DFT results

| Formula | Space group | System | Functional | Remark | Result |
|---|---|---|---|---|---|
| BaCoSi | P4/nmm, #129 | neutral interstitial barium, 24-atom cell | TM | doubtful | net spin moment of the cell 0.011 μB |
| Mn2FeAs | F-43m, #216 | - | PBEsol+SOC | - | net magnetic moment 0.75 μB per atom |
| ScRu3Sn2 | P-3m1, #164 | neutral tin vacancy (site 2 of 3), 36-atom cell | r2SCAN meta-GGA | doubtful | density of states within about 0.4 eV of the Fermi level 0.688 states/eV per atom |
| LiBaBi | P63/mmc | - | mBEEF | - | hole mass (harmonic mean over directions) 0.187 m_e |